Calculated properties

Formula & Symmetry & System & Method & Work function [eV] \\
\hline
HfZrCu & C2/m, #12 & (11-2)-oriented surface & DFT (r2SCAN) & 3.91 \\
Hf$_{2}$Nb$_{9}$Tc & C2/m, #12 & (11-6)-oriented surface & DFT (r2SCAN) & 4.54 \\
Hf$_{2}$IrAl$_{3}$ & P2$_{1}$/m, #11 & (013)-oriented surface & DFT (r2SCAN) & 4.45 \\
L21 MnCo$_{2}$As & - & (110)-oriented surface & DFT (r2SCAN) & 4.44 \\
Pd4ZnAl3 & P4/mmm & (110) surface & DFT (r2SCAN) & 4.80 \\
MgZn2-type ZrRu$_{2}$ & - & (10-12)-oriented surface & DFT (r2SCAN) & 3.98 \\
Mo$_{4}$ReSi$_{3}$ & I4/mcm, #140 & (411)-oriented surface & DFT (r2SCAN) & 4.49 \\
Mo$_{3}$C$_{2}$ & Fddd, #70 & (100)-oriented surface & DFT (r2SCAN) & 4.32 \\